When cubic perovskite LAO ((001) biaxial strain, ε = +1.6%) is calculated with PBEsol, the energy difference ΔE with respect to the unstrained lattice is 6.217 meV atom⁻¹ and the average in-plane normal stress (+ tensile, − compressive) is 5.914 GPa.

We ran GFN1-xTB (tight binding) on ordered In0.25Ga0.75N (space group Pm-3m) and found that its bulk elastic modulus is 116 GPa.

When β-germanium nitride is calculated with PW91 (remark: doubtful: it includes the strain energy of another functional's geometry), the ΔE relative to Fd-3m is -74.10 meV atom⁻¹.

We ran PBE on fluorite-type cobalt disilicide (space group Fm-3m) and found that its electronic DOS in a window of about ±0.2 eV centered on the Fermi energy is 0.353 states/eV per atom, its avg. Fermi velocity vF is 7.351 10⁵ m/s, its G_Hill is 65.00 GPa, its E_VRH is 174.0 GPa, its C11 is 236.9 GPa and its C12 is 150.6 GPa. When it is measured, the Young's modulus is 160 GPa, the C11 is 225 GPa (single crystal, 298 K, ultrasonic) and the C12 is 138 GPa (single crystal, 298 K, ultrasonic).